Calculated properties

According to r2SCAN+U, FeHP2O7 [P21/c] has an elastic stiffness constant C11 of 89.6 GPa, an elastic stiffness constant C12 of 10.5 GPa, an elastic stiffness constant C13 of 4.2 GPa, an elastic stiffness constant C22 of 162 GPa, an elastic stiffness constant C23 of 13.0 GPa and an elastic stiffness constant C33 of 45.0 GPa.
According to r²SCAN, Rb3Co(CN)6 [P21/c] has an elastic stiffness constant C44 of 6.2 GPa, an elastic stiffness constant C55 of 9.3 GPa, an elastic stiffness constant C66 of 3.3 GPa, an elastic stiffness constant C15 of -3.1 GPa, an elastic stiffness constant C25 of 1.6 GPa and an elastic stiffness constant C35 of 0.0 GPa.
According to r²SCAN, tetragonal Cu2MnPt5 [#139] has an elastic stiffness constant C11 of 308 GPa, an elastic stiffness constant C12 of 181 GPa, an elastic stiffness constant C13 of 182 GPa, an elastic stiffness constant C33 of 271 GPa, an elastic stiffness constant C44 of 109 GPa and an elastic stiffness constant C66 of 102 GPa.
At the r2SCAN+rVV10 level, triclinic C2H7ClN4O4S [#2] shows an elastic stiffness constant C44 of 8.1 GPa, an elastic stiffness constant C55 of 11.2 GPa, an elastic stiffness constant C66 of 13.7 GPa, an elastic stiffness constant C14 of 1.7 GPa, an elastic stiffness constant C15 of -10.7 GPa and an elastic stiffness constant C16 of -4.2 GPa.
At the r²SCAN level, monoclinic O4PdS [#15] shows an elastic stiffness constant C46 of 2.3 GPa.
According to r2SCAN+rVV10, monoclinic C2H2BrN3Zn [#14] has an elastic stiffness constant C11 of 20.4 GPa, an elastic stiffness constant C12 of 15.4 GPa, an elastic stiffness constant C13 of 7.7 GPa, an elastic stiffness constant C22 of 27.0 GPa, an elastic stiffness constant C23 of 11.6 GPa and an elastic stiffness constant C33 of 22.9 GPa.
At the r²SCAN level, Cs2PbO3 [Cmcm] shows an elastic stiffness constant C11 of 72.2 GPa, an elastic stiffness constant C12 of 28.4 GPa, an elastic stiffness constant C13 of 15.4 GPa, an elastic stiffness constant C22 of 66.2 GPa, an elastic stiffness constant C23 of 28.8 GPa and an elastic stiffness constant C33 of 97.2 GPa.
According to r2SCAN+U, triclinic FeGaMn2O6 [#1] has an elastic stiffness constant C24 of 10.5 GPa, an elastic stiffness constant C25 of -5.5 GPa, an elastic stiffness constant C26 of 0.1 GPa, an elastic stiffness constant C34 of 27.1 GPa, an elastic stiffness constant C35 of 0.6 GPa and an elastic stiffness constant C36 of -0.9 GPa.
According to r²SCAN, tetragonal MgNiSc2 [#123] has an elastic stiffness constant C11 of 134 GPa, an elastic stiffness constant C12 of 32.3 GPa, an elastic stiffness constant C13 of 54.0 GPa, an elastic stiffness constant C33 of 66.9 GPa, an elastic stiffness constant C44 of 49.0 GPa and an elastic stiffness constant C66 of 22.5 GPa.
At the r²SCAN level, tetragonal Co2MnTi [#123] shows an elastic stiffness constant C11 of 309 GPa, an elastic stiffness constant C12 of 75.3 GPa, an elastic stiffness constant C13 of 117 GPa, an elastic stiffness constant C33 of 286 GPa, an elastic stiffness constant C44 of 131 GPa and an elastic stiffness constant C66 of 89.3 GPa.
According to r2SCAN+U, Ni2CoV2O8 [Cmce] has an elastic stiffness constant C44 of 62.6 GPa, an elastic stiffness constant C55 of 72.6 GPa and an elastic stiffness constant C66 of 64.3 GPa.
According to r²SCAN, Mg6GaO8 [Fm-3m] has an elastic stiffness constant C11 of 260 GPa, an elastic stiffness constant C12 of 91.1 GPa and an elastic stiffness constant C44 of 107 GPa.